DFT results

r²SCAN predicts that Au3GaSn (space group P21/m) has an Au 5d partial density of states at the Fermi level per eV per Au atom of 0.10, a Ga 4s partial density of states at the Fermi level per eV per Ga atom of 0.13, a Ga 4p partial density of states at the Fermi level per eV per Ga atom of 0.36, a Sn 5s partial density of states at the Fermi level per eV per Sn atom of 0.097 and a Sn 5p partial density of states at the Fermi level per eV per Sn atom of 0.47.
r²SCAN gives CaFeB₄ (space group Cmmm) a Ca 3d partial density of states at the Fermi level per eV per Ca atom of 0.014, a Fe 3d partial density of states at the Fermi level per eV per Fe atom of 0.13 and a B 2p partial density of states at the Fermi level per eV per B atom of 0.022.
r²SCAN predicts that LaYPt4In2 (space group P-6m2) has a La 5d partial density of states at the Fermi level per eV per La atom of 0.57, a La 4f partial density of states at the Fermi level per eV per La atom of 0.063, an Y 4d partial density of states at the Fermi level per eV per Y atom of 0.49, a Pt 5d partial density of states at the Fermi level per eV per Pt atom of 0.19, an In 5s partial density of states at the Fermi level per eV per In atom of 0.061 and an In 5p partial density of states at the Fermi level per eV per In atom of 0.62.
r²SCAN predicts that V₃WMo₄ (space group P4/mmm) has a V 3d partial density of states at the Fermi level per eV per V atom of 0.51, a W 5d partial density of states at the Fermi level per eV per W atom of 0.26 and a Mo 4d partial density of states at the Fermi level per eV per Mo atom of 0.39.
r²SCAN gives La₄IrPt₃ (space group Pmm2) a La 5d partial density of states at the Fermi level per eV per La atom of 0.79, a La 4f partial density of states at the Fermi level per eV per La atom of 0.076, an Ir 5d partial density of states at the Fermi level per eV per Ir atom of 0.22 and a Pt 5d partial density of states at the Fermi level per eV per Pt atom of 0.11.
r2SCAN+rVV10 gives Hg₃Ga₂I₂ (space group P2/m) a Hg 5d partial density of states at the Fermi level per eV per Hg atom of 0.005, a Ga 4s partial density of states at the Fermi level per eV per Ga atom of 0.056, a Ga 4p partial density of states at the Fermi level per eV per Ga atom of 0.37 and an I 5p partial density of states at the Fermi level per eV per I atom of 0.067.
r²SCAN gives Ti₂PtAl (space group F4̄3m) a Ti 3d partial density of states at the Fermi level per eV per Ti atom of 0.17, a Pt 5d partial density of states at the Fermi level per eV per Pt atom of 0.12 and an Al 3p partial density of states at the Fermi level per eV per Al atom of 0.039.
r²SCAN predicts that YZn₉Al₂ (space group I4₁/amd) has an Y 4d partial density of states at the Fermi level per eV per Y atom of 0.48, a Zn 3d partial density of states at the Fermi level per eV per Zn atom of 0.008 and an Al 3p partial density of states at the Fermi level per eV per Al atom of 0.21.
r²SCAN gives NiPt₃ (space group Pnma) a Ni 3d partial density of states at the Fermi level per eV per Ni atom of 1.04 and a Pt 5d partial density of states at the Fermi level per eV per Pt atom of 0.83.
r²SCAN predicts that Ra₃OsO₆ (space group I4/m) has a Ra 6d partial density of states at the Fermi level per eV per Ra atom of 0.060, an Os 5d partial density of states at the Fermi level per eV per Os atom of 1.09 and an O 2p partial density of states at the Fermi level per eV per O atom of 0.18.
r²SCAN gives Ta₆MoCr (space group I4/mmm) a Ta 5d partial density of states at the Fermi level per eV per Ta atom of 0.79, a Mo 4d partial density of states at the Fermi level per eV per Mo atom of 0.56 and a Cr 3d partial density of states at the Fermi level per eV per Cr atom of 1.31.
r²SCAN predicts that Y₃Rh₂Zn₉ (space group Immm) has an Y 4d partial density of states at the Fermi level per eV per Y atom of 1.13, a Rh 4d partial density of states at the Fermi level per eV per Rh atom of 0.53 and a Zn 3d partial density of states at the Fermi level per eV per Zn atom of 0.013.
r²SCAN gives SrLaPd₄In₂ (space group P6̄m2) a Sr 4d partial density of states at the Fermi level per eV per Sr atom of 0.37, a La 5d partial density of states at the Fermi level per eV per La atom of 0.68, a La 4f partial density of states at the Fermi level per eV per La atom of 0.062, a Pd 4d partial density of states at the Fermi level per eV per Pd atom of 0.17, an In 5s partial density of states at the Fermi level per eV per In atom of 0.053 and an In 5p partial density of states at the Fermi level per eV per In atom of 0.59.
r2SCAN+rVV10 predicts that Tl2PuGeTe4 (space group P2/m) has a Te 5s partial density of states at the Fermi level per eV per Te atom of 0.001 and a Te 5p partial density of states at the Fermi level per eV per Te atom of 0.076.
r²SCAN gives Ta₅WMn₄ (space group P4/mmm) a Ta 5d partial density of states at the Fermi level per eV per Ta atom of 0.23, a W 5d partial density of states at the Fermi level per eV per W atom of 1.38 and a Mn 3d partial density of states at the Fermi level per eV per Mn atom of 0.47.
r²SCAN gives Ag₃Mo₂O₈ (space group Cmce) an Ag 4d partial density of states at the Fermi level per eV per Ag atom of 0.46, a Mo 4d partial density of states at the Fermi level per eV per Mo atom of 0.043 and an O 2p partial density of states at the Fermi level per eV per O atom of 0.11.